DFT results

Task: estimate the DD-r2SCANH result for Te incorporated on the Sc sublattice (TeSc) in wolframite-type scandium orthotantalate (1/8 substitution) (remark: doubtful).
Answer: theoretical largest gap near E_F 2.625 eV

Task: estimate the DFT-r2SCAN result for neutral O at an interstitial site (Oᵢ) in Y₃Sc₂In₂N₇ (Imm2) (cell size N_atoms = 28).
Answer: maximum host-atom displacement 0.586 Å

Q: What does DFT-HSE06 give for W substituting for Mo (8-fold site) in a sheet of MoSTe (1 in 12)?
A: The CBM depth below vacuum is 3.89 eV.

Task: estimate the EV93 result for an ultrathin sheet of LaHBr₂ (P6₃/mmc) (thickness of 2 layers).
Answer: theoretical minimum direct band gap 3.996 eV